Q: What does HSE06 give for a missing O atom near the SiO2-on-Si3N4 interface (2-coordinated site (all Si) in amorphous SiO2, 4.1 Å away from interface 2) (remark: one site in one model; a metastable level; not converged with the cell's size; this method missed its lab check)?
A: The 0/-1 CTL referenced to the VBM of amorphous Si3N4 is 1.87 eV, the CTL (0/-1) depth below the a-Si3N4 CBM is 2.57 eV, the 0/-1 CTL referenced to the VBM of amorphous SiO2 is 4.23 eV and the CTL (0/-1) depth below the a-SiO2 CBM is 3.24 eV.